Calculations on the etch step (*N)SiF3 + HF(g) + H2O(g) → *NH + H2O(g) + SiF4(g) (HF breaking the last Si-N back bond, with H2O as the proton's relay; once the site has reacted with 2 HF; the site also has a dative bond to *NH2) on a-Si₃N₄ with 4.3 NH₂/nm² and 4.3 NH/nm² (scission of the 1.72 Å bond at five-coordinate Si, initially bound to F (1.61, 1.61, 1.63 Å) and N (1.72, 2.15 Å), 1.16 nm² cell) with RPBE//r2SCAN+rVV10 (remark: not checked against measurements; one patch of a glass that a learned potential made; one site of one small amorphous model; the surface is metastable, as it has a lower form) yield a co-adsorption energy of the two reactant molecules (negative if bound) of -0.77 eV.